First-principles data

In2AlGaSe6 (P1, no. 1) was studied in mBJ, where its mean electron mass equals 0.24 m_e.